| compound | space group | theory | refractive index anisotropy (Δn) | RI | experimental value |
|---|---|---|---|---|---|
| BeCO3 | R-3c | HSE06, of the electrons alone, at long wavelengths | 0.201 | 1.778 | - |
| HgYCsSe3 | Cmcm | r2SCAN, of the electrons alone, at long wavelengths | 0.436 | 2.370 | - |
| HgTe | P3221 | r2SCAN, of the electrons alone | 0.550 | 3.700 | HgTe (F-43m): refractive index = 3.7 |
| CaTlF3 | R-3 | HSE06, of the electrons alone, at long wavelengths | 0.031 | 1.541 | - |
| CdSb2Se4 | R-3m | r2SCAN, of the electrons alone, at long wavelengths | 0.799 | 4.112 | - |
| BeP2O6 | I-42m | r2SCAN, of the electrons alone, at long wavelengths | 0.014 | 1.435 | - |
| TiLi2TeO6 | Pnn2 | HSE06, of the electrons alone, at long wavelengths | 0.170 | 1.971 | - |
| Na4CdAs2 | R-3m | r2SCAN, of the electrons alone, at long wavelengths | 0.528 | 2.419 | - |